Calculations on 4H-SiC (P63mc) doped with 7.6×10²⁰ cm⁻³ P (1.56% of the Si sublattice) (periodic array of neutral dopants, site beside 4 C (quasi-cubic), at the undoped r2SCAN lattice, site symmetry 3m) with r²SCAN (remark: not checked against measurements; another form is close in energy, and other methods may prefer it) yield a lattice strain along c if the cell were freed of -0.043 %, a lattice strain perpendicular to c if the cell were freed of -0.049 %, a linear lattice strain per dopant density of -0.63 Å³ and a calculated change in the band gap from the dopants' lattice strain alone of 0.000 eV.